Calculated properties

F interstitial in low-density amorphous InGaZnO4 (5.53 g/cm³), EF at the CBM, referenced to ½F2 / DD-PBE0 (remark: a learned potential made the glass; not checked against measurements) / site-to-site variation (standard deviation) of ΔHf for the defect with charge -1 0.31 eV